TiGa3O6 (R3, rhombohedral)
functional: PBEsol
ρ: 5.850 g/cm^3
average nearest-neighbor distance: 1.942 angstrom
cell length a: 5.057 angstrom
lattice parameter c: 13.58 angstrom
average distance from Ga to its 6 nearest neighbors: 2.022 angstrom

Al6P2As3Sb (Cm, monoclinic)
functional: r2SCAN
ρ: 3.425 g/cm^3
average nearest-neighbor distance: 2.428 angstrom
cell length a: 14.92 angstrom
unit-cell edge length b: 4.014 angstrom
lattice parameter c: 9.598 angstrom
lattice parameter β (conventional cell): 105.8 °

Sn2AuAg4In5 (Cm, monoclinic)
functional: r2SCAN
ρ: 8.896 g/cm^3
average nearest-neighbor distance: 2.904 angstrom
cell length a: 9.980 angstrom
unit-cell edge length b: 5.660 angstrom
lattice parameter c: 9.516 angstrom
lattice parameter β (conventional cell): 90.03 °

SiGe2N4 (Imma, orthorhombic)
functional: PBEsol
ρ: 5.809 g/cm^3
average nearest-neighbor distance: 1.895 angstrom
cell length a: 5.687 angstrom
unit-cell edge length b: 5.715 angstrom
lattice parameter c: 8.070 angstrom
average distance from Si to its 4 nearest neighbors: 1.904 angstrom

Hf2ZrS2Se2Te2 (C2)
functional: r2SCAN+D3(BJ)
ρ: 6.320 g/cm^3
average nearest-neighbor distance: 2.641 angstrom
cell length a: 6.563 angstrom
unit-cell edge length b: 11.38 angstrom
lattice parameter c: 6.523 angstrom
lattice parameter β (conventional cell): 93.79 °

Y2S3 (Pbcn)
functional: PBEsol
ρ: 3.848 g/cm^3
average nearest-neighbor distance: 2.685 angstrom
cell length a: 9.806 angstrom
unit-cell edge length b: 6.808 angstrom
lattice parameter c: 7.083 angstrom
average distance from S to its 4 nearest neighbors: 2.725 angstrom
experiment: Y2S3 (δ, P21/m): density 3.87 g/cm³

SnPb3Se4 (Pm-3m)
functional: r2SCAN
ρ: 7.568 g/cm^3
average nearest-neighbor distance: 3.071 angstrom
cell length a: 6.142 angstrom
average distance from Pb to its 6 nearest neighbors: 3.071 angstrom
average distance from Sn to its 6 nearest neighbors: 3.071 angstrom

Ta2CuPtAl4 (Cmmm)
functional: PBE
ρ: 9.511 g/cm^3
average nearest-neighbor distance: 2.743 angstrom
average distance from Cu to its 12 nearest neighbors: 2.827 angstrom
average distance from Pt to its 12 nearest neighbors: 2.826 angstrom

ordered Sc0.8Al0.2N (C2/m, monoclinic)
functional: LDA
ρ: 4.435 g/cm^3
average nearest-neighbor distance: 2.170 angstrom
average distance from Al to its 6 nearest neighbors: 2.102 angstrom

HfVO4 (Pmc21, orthorhombic)
functional: PBEsol
ρ: 4.680 g/cm^3
average nearest-neighbor distance: 1.865 angstrom
cell length a: 3.845 angstrom
unit-cell edge length b: 9.148 angstrom
lattice parameter c: 5.920 angstrom
average distance from Hf to its 5 nearest neighbors: 2.002 angstrom

ordered Cs0.5Rb0.5MgBr1.5I1.5 (P-6m2, hexagonal)
functional: PBEsol
ρ: 4.070 g/cm^3
average nearest-neighbor distance: 2.989 angstrom
cell length a: 7.905 angstrom
lattice parameter c: 6.690 angstrom
average distance from Cs to its 12 nearest neighbors: 4.046 angstrom
average distance from Rb to its 12 nearest neighbors: 3.996 angstrom

Se3S (Im-3m)
functional: LDA
ρ: 5.600 g/cm^3
average nearest-neighbor distance: 2.712 angstrom
cell length a: 5.423 angstrom
average distance from S to its 6 nearest neighbors: 2.712 angstrom
average distance from Se to its 6 nearest neighbors: 2.712 angstrom

ordered Mg3SbP0.5As0.5 (C2/m, monoclinic)
functional: PBEsol
ρ: 3.268 g/cm^3
average nearest-neighbor distance: 2.645 angstrom
cell length a: 9.407 angstrom
unit-cell edge length b: 8.472 angstrom
lattice parameter c: 6.316 angstrom
lattice parameter β (conventional cell): 90.83 °

Mg2CdCuZn4O8 (Pm, monoclinic)
functional: LDA
ρ: 5.380 g/cm^3
average nearest-neighbor distance: 1.953 angstrom
cell length a: 5.217 angstrom
unit-cell edge length b: 3.244 angstrom
lattice parameter c: 11.20 angstrom
lattice parameter β (conventional cell): 90.76 °

ordered Ba0.25Sr1.75ZnS3 (Pm, monoclinic)
functional: PBE
ρ: 3.949 g/cm^3
average nearest-neighbor distance: 2.581 angstrom
cell length a: 8.576 angstrom
unit-cell edge length b: 4.105 angstrom
lattice parameter c: 16.68 angstrom
lattice parameter β (conventional cell): 90.06 °

In2AlAs3 (Cmc21, orthorhombic)
functional: PBE
ρ: 4.863 g/cm^3
average nearest-neighbor distance: 2.574 angstrom
cell length a: 4.248 angstrom
unit-cell edge length b: 22.14 angstrom
lattice parameter c: 6.990 angstrom
average distance from As to its 2 nearest neighbors: 2.555 angstrom

Cu3TaSe3S (R3m, rhombohedral)
functional: PBEsol
ρ: 6.190 g/cm^3
average nearest-neighbor distance: 2.355 angstrom
cell length a: 7.793 angstrom
lattice parameter c: 9.801 angstrom
average distance from S to its 4 nearest neighbors: 2.305 angstrom
average distance from Se to its 4 nearest neighbors: 2.444 angstrom

ordered Si2.5Ge0.5N4 (I-4, tetragonal)
functional: PBEsol
ρ: 3.905 g/cm^3
average nearest-neighbor distance: 1.749 angstrom
cell length a: 6.499 angstrom
lattice parameter c: 6.547 angstrom
average distance from Si to its 4 nearest neighbors: 1.750 angstrom
average distance from Ge to its 4 nearest neighbors: 1.834 angstrom

Si2GeO6 (C222, orthorhombic)
functional: PBE
ρ: 2.785 g/cm^3
average nearest-neighbor distance: 1.637 angstrom
cell length a: 5.167 angstrom
unit-cell edge length b: 9.103 angstrom
lattice parameter c: 5.700 angstrom
average distance from Si to its 4 nearest neighbors: 1.624 angstrom

ordered Sn0.25Ge0.75S2 (I-42m, tetragonal)
functional: PBE+D3(BJ)
ρ: 3.588 g/cm^3
average nearest-neighbor distance: 2.266 angstrom
cell length a: 5.027 angstrom
lattice parameter c: 21.72 angstrom
average distance from Ge to its 4 nearest neighbors: 2.256 angstrom
average distance from Sn to its 4 nearest neighbors: 2.415 angstrom

Al3Ga2P5 (I-4m2)
functional: PBE
ρ: 2.983 g/cm^3
average nearest-neighbor distance: 2.383 angstrom
cell length a: 3.897 angstrom
lattice parameter c: 27.51 angstrom
average distance from Al to its 4 nearest neighbors: 2.383 angstrom

Cd5ZnO6 (C2/m, monoclinic)
functional: PBE
ρ: 7.728 g/cm^3
average nearest-neighbor distance: 2.291 angstrom
cell length a: 14.47 angstrom
unit-cell edge length b: 3.315 angstrom
lattice parameter c: 6.660 angstrom
lattice parameter β (conventional cell): 103.3 °

Na3AgLi4Se4 (P-43m, cubic)
functional: PBE
ρ: 3.253 g/cm^3
average nearest-neighbor distance: 2.771 angstrom
cell length a: 6.429 angstrom
average distance from Na to its 4 nearest neighbors: 2.796 angstrom
average distance from Ag to its 4 nearest neighbors: 2.747 angstrom

ordered AlAs0.25P0.5Sb0.25 (Cm, monoclinic)
functional: PBE
ρ: 3.224 g/cm^3
average nearest-neighbor distance: 2.433 angstrom
cell length a: 13.44 angstrom
unit-cell edge length b: 4.057 angstrom
lattice parameter c: 7.032 angstrom
lattice parameter β (conventional cell): 100.1 °